| Compound | Space group | Case | Functional | Remark | Result |
|---|---|---|---|---|---|
| Ba4SrFeRu2O12 | P4 | - | r2SCAN+U | - | calculated density 6.29 g/cm³; energy above the convex hull of competing phases 34 meV/atom |
| ordered Cd0.5Zn0.5SnSb2 | I-4 | - | r2SCAN+rVV10 | without scattering by electrons | lattice thermal conductivity along the a axis at 300 K from the Boltzmann transport equation with r2SCAN 7.29 W/m-K; phonon thermal conductivity along b at 300 K from r²SCAN Boltzmann transport calculations 7.29 W/m-K; c-axis lattice thermal conductivity at 300 K from the Boltzmann transport equation with r2SCAN 7.00 W/m-K; lattice contribution to the thermal conductivity at 300 K (directional average, single isotope per element, r2SCAN + BTE) 7.29 W/m-K; κ_L along the highest-κ direction at 300 K (r2SCAN, BTE) 7.29 W/m-K |
| MgCo2Ti9I6 | Pmm2 | wavelength: 555, thickness: 200 | DFT-r2SCAN | - | plasma energy (minimum over polarisation directions) 0.00 eV; intermediate principal plasma energy normalized to the largest 1; spectral reflectance at 555 nm 33 %; negative of the ratio of the real to the imaginary part of the permittivity at 555 nm 0.00; CIE 1976 lightness (L*) 65; colour coordinate a* 4 |
| ScAg3In2 | P6_3/mmc | - | DFT-r2SCAN | - | net magnetization 0.0 μ_B/atom |